Computed values

[r²SCAN] low quartz (silicon dioxide), tin at the silicon position adjacent to the oxygen self-interstitial, charge 0, C1 symmetry, atom: the defect's O, with 1 O and 1 Sn as neighbours: O-O-Sn angle = 85 degrees